With DFT-r2SCAN, we obtain for sodium silver cadmium chloride (Na$_3$Ag$_3$CdCl$_8$) (R-3m) an ab-plane hole mass of 5.7 mₑ and a c-axis hole mass m$_h$,c of 2.7 mₑ.
Calculations on Li2BaTcCl8 (P-1) with r2SCAN+rVV10 shifted to the HSE06 gap yield a direct optical absorption onset E$_{onset}$ at 1 μm⁻¹ of 3.03 eV, a theoretical absorption threshold measured from the band-gap energy of 0.04 eV, a direct optical absorption onset E$_{onset}$ at 10 μm⁻¹ of 3.88 eV, an absorption coefficient at 589 nm from direct transitions of 0.00 per μm and an ideal PCE at 0.5 μm absorber thickness (direct transitions only) of 4.0 %.
Calculations on C8H21NO4S (P-1) with r2SCAN+rVV10 yield a conduction-band effective mass of 1.40 mₑ.
Calculations on the Y-Pt-Au compound Y$_2$PtAu (Amm2) with DFT-r2SCAN yield an elastic shear modulus of 30.0 GPa, a Young's modulus E of 82.0 GPa, a transverse contraction ratio of 0.36, a crystal density of 10.3 g/cm3, a bulk modulus of elasticity of 99.4 GPa and a universal elastic anisotropy (A$_U$) of 0.53.
Calculations on lanthanum cobalt sulfide (La$_2$CoS) (Cmcm) with r2SCAN+SOC yield a m$_L$(Co) with spins along the a direction of 0.066 Bohr magnetons and an orbital moment per Co atom (M ∥ c) of 0.068 Bohr magnetons.
Calculations on the Zr-Ti compound ZrTi (Pmc2$_1$) with DFT-r2SCAN yield an avg. Bader vol. (Zr) of 23.0 Å3 and an avg. Bader vol. (Ti) of 17.8 Å3.
With DFT-r2SCAN, we obtain for tantalum iron boride (TaFe$_2$B) (Cmcm) a Fermi-level DOS projected onto Ta 5d orbitals (per eV per Ta atom) of 0.44, a Fermi-level DOS projected onto Fe 3d orbitals (per eV per Fe atom) of 0.76 and a Fermi-level DOS projected onto B 2p orbitals (per eV per B atom) of 0.12.
With DFT-r2SCAN, we obtain for lanthanum zinc palladium oxide (La$_2$ZnPdO$_6$) (R-3) a closest Pd–O contact distance of 2.00 Å, a closest Zn–O contact distance of 2.05 Å and a closest La–O contact distance of 2.39 Å.